First-principles data

formula & symmetry & case & method & remark & result & lab value \\
\hline
hexagonal BiTeCl & P6$_{3}$mc, #186 & - & r2SCAN+rVV10 & - & volume 33.0 Å³/atom & - \\
cubic CdPtLi$_{2}$ & F$\bar{4}$3m, #216 & - & r2SCAN, for the best-conducting or the mean polarisation & above a zero of ε1 at 0.89 eV that is too damped to count & energy of the lowest plasmon for the best-conducting or the mean polarisation 6.91 eV & - \\
monoclinic RhTeCl & C2/m, #12 & - & r2SCAN+D4 & - & net magnetic moment 0.00 μB/atom & - \\
tetragonal PdCs$_{2}$Cl$_{2}$F$_{3}$ & P4/mmm, #123 & - & r²SCAN & - & theoretical band gap 0.80 eV & - \\
β-ZnC$_{2}$O$_{4}$ & - & - & r2SCAN+D4 & - & net magnetic moment 0.00 μB/atom & - \\
monoclinic Au$_{2}$SbP$_{2}$ & C2/m, #12 & - & r²SCAN & - & mean absorption of a small sphere in water from 400 to 700 nm 11.6 μm² per μm³ & - \\
rhombohedral NiS & R3m, #160 & - & r²SCAN & - & formation energy -0.34 eV/atom & formation enthalpy = -82 kJ/mol (millerite, 298.15 K) \\
tetragonal BaF4Sn & - & - & HSE06 & - & theoretical least direct gap 4.57 eV & - \\
orthorhombic Na$_{2}$GeS$_{3}$ & Cmc2$_{1}$, #36 & - & r²SCAN & - & volume 25.0 Å³/atom & - \\
TaH & Cccm & element: H & PET-MAD, harmonic (on a structure that the potential relaxed and DFT didn't) & - & lowest optical phonon at Γ (negative if imaginary) by a learned potential 108 cm⁻¹; highest phonon at Γ without the LO shift by a learned potential 1627 cm⁻¹; lowest phonon among the waves that double the cell (negative if imaginary) by a learned potential 71 cm⁻¹; most imaginary phonon (negative, or 0 if there is none) by a learned potential 0 cm⁻¹; top of the phonon spectrum by a learned potential 1661 cm⁻¹; mean phonon frequency by a learned potential 745 cm⁻¹ & - \\
Y2Pt3Ga & R-3m & - & PBEsol & - & resistivity at 300 K of a square wire 8 nm wide 17.0 μΩ cm & - \\
orthorhombic IrLi$_{2}$C & Immm, #71 & - & r²SCAN & - & net magnetic moment 0.00 μB/atom & - \\
orthorhombic Pt$_{4}$Sc$_{5}$Si$_{6}$ & Immm, #71 & - & r²SCAN & - & formation energy -1.16 eV/atom & - \\
tetragonal ZnAu$_{2}$Ti & P4/mmm, #123 & - & r²SCAN & - & volume 16.7 Å³/atom & - \\
matlockite-type BiOI & - & - & r2SCAN+rVV10, harmonic & - & lowest optical phonon at Γ (negative if imaginary) by r2SCAN 46 cm⁻¹; highest phonon at Γ without the LO shift by r2SCAN 448 cm⁻¹; lowest phonon among the waves that double the cell (negative if imaginary) by r2SCAN 15 cm⁻¹; most imaginary phonon (negative, or 0 if there is none) by r2SCAN 0 cm⁻¹; top of the phonon spectrum by r2SCAN 497 cm⁻¹; mean phonon frequency by r2SCAN 174 cm⁻¹ & - \\
monoclinic ScBiPbSe$_{4}$ & P2/m, #10 & - & r2SCAN+rVV10 & without LO-TO splitting & highest zone-center phonon frequency 239 cm-1 & - \\
tetragonal AgKTe & P4/nmm, #129 & - & r2SCAN+rVV10 & - & formation energy -0.73 eV/atom & - \\
trigonal Bi$_{2}$Mg$_{2}$Sr & P$\bar{3}$m1, #164 & - & r2SCAN+rVV10 & - & hole mass in the heaviest direction 0.48 mₑ; holes' distance to the next band at their edge 0.00 eV; electrons' least distance to the next band, among the states near their edge 0.30 eV; holes' least distance to the next band, among the states near their edge 0.00 eV; mean mass of the heavier carrier 0.44 mₑ; contrast between the electrons' and the holes' directions 2.0 & - \\
orthorhombic LiNaGeS$_{3}$ & Cmc2$_{1}$, #36 & temperature: 300 & Boltzmann equation in PET-MAD, on a structure that the potential relaxed and DFT didn't & - & mean lattice thermal conductivity at 300 K by the Boltzmann equation in a learned potential 3.00 W/(m K); mean lattice thermal conductivity with one isotope of each element at 300 K by the Boltzmann equation in a learned potential 3.02 W/(m K); mean width of the phonons, as a share of their frequency, at 300 K by the Boltzmann equation in a learned potential 2.8 %; share of the lattice thermal conductivity that is tunnelling between modes at 300 K by the Boltzmann equation in a learned potential 7 %; share of the heat-carrying phonons' scattering that is by four-phonon collisions at 300 K by the Boltzmann equation in a learned potential 15 %; free path beyond which half of the heat is carried at 300 K by the Boltzmann equation in a learned potential 15.6 nm & - \\
cubic InPd$_{2}$Sb & Fm$\bar{3}$m, #225 & - & r²SCAN & - & root-mean-square Fermi velocity 7.39 10⁵ m/s & - \\
rhombohedral TbK$_{2}$RbCl$_{6}$ & R3, #146 & - & r²SCAN & - & shear modulus 5.9 GPa; Young's modulus 15.9 GPa & - \\
tetragonal WTaKN$_{4}$ & I$\bar{4}$, #82 & - & HSE06 & - & net magnetic moment 0.00 μB/atom & - \\
rhombohedral AlLuO$_{3}$ & R3c, #161 & - & an independent-particle absorption spectrum (r2SCAN, shifted to HSE06's gap) & - & photon energy at which absorption reaches 1 per μm 7.11 eV; electronic permittivity by independent particles 3.73; long-wave birefringence by independent particles 0.038; long-wave refractive index by independent particles 1.93; birefringence at 589 nm, if that lies below the direct gap 0.038; refractive index at 589 nm, if that lies below the direct gap 1.95 & AlLuO3 (Pnma): refractive index = 1.94 (single crystal, at 365 nm, Ce-activated) \\
tetragonal SnSr$_{4}$S$_{5}$ & I4, #79 & - & HSE06 & - & formation energy -1.94 eV/atom & - \\